Simulation summary

When AgInGeTe₄ in I-4, tetragonal is calculated with r2SCAN, the net magnetization is 0.00 μB/atom.

We ran r2SCAN+rVV10 on BaGa₄Te₇ in Pmn2₁, orthorhombic and found that its calculated EP at the smallest direct gap is 0.05 eV.

When Ni₂PdP in Cmcm, orthorhombic is calculated with r2SCAN, from the Fermi surface, the mean free-carrier plasma frequency ωpl is 4.37 eV.

As measured, Ga0.6Al0.4As (alloy, F-43m) has a refractive index of 4.1 (at 457.9 nm). We ran HSEsol, of the electrons alone, at long wavelengths on ordered Ga₀.₆Al₀.₄As in C2, monoclinic and found that its birefringence δ is 0.001 and its index of refraction (n) is 3.106.